At the MACE-MPA-0+D3(BJ) (machine-learned potential) level, a neutral In vacancy (next to 4 Sb) in In2Al2AsSb3 [Pm] (32-atom cell, from the pure elements) shows a formation energy of 1.24 eV. At the SevenNet-l3i5 (machine-learned potential) level, a neutral vacant Hf site (Va_Hf) in GaHfMn4 [F-43m, no. 216] (24-atom cell, from the pure elements) shows a formation energy of 3.05 eV. At the r²SCAN+rVV10 level, a neutral vacant Fe site (Va_Fe) (next to 3 Fe and 9 Ni) in Fe4Ni7Pd [P-1, no. 2] (24-atom cell, from the pure elements) (remark: doubtful: it includes the strain energy of another functional's geometry) shows a formation energy of 1.89 eV. At the PET-OMat-S (machine-learned potential) level, a neutral Mg-on-Ni antisite (site 4 of 4) in MgZr3Ni8 [Cm] (36-atom cell, from the pure elements) shows a formation energy of 1.27 eV. According to PET-OMAD-S (machine-learned potential), a neutral In-on-Ga antisite (In_Ga) (site 2 of 3) in As4Ga3In3Sb2 [Pm, no. 6] (24-atom cell, from the pure elements) has a formation energy of 0.16 eV. At the SG4 level, a neutral vacant Pd site (Va_Pd) (site 2 of 3) in Ba2Pd4Sn3Sr [P-4m2, no. 115] (30-atom cell, from the pure elements) (remark: doubtful: it includes the strain energy of another functional's geometry) shows a formation energy of 1.30 eV. According to DFT (PBEsol), a neutral Al vacancy (14-fold site) in Ru2CoAgAl4 [R-3m] (32-atom cell, from the pure elements) has a formation energy of 2.81 eV. At the hybrid DFT (HSE06) level, a neutral C interstitial (C_i) in Al8HfSc3 [P3m1, no. 156] (36-atom cell, from the pure elements) (remark: doubtful: it includes the strain energy of another functional's geometry) shows a formation energy of 1.56 eV.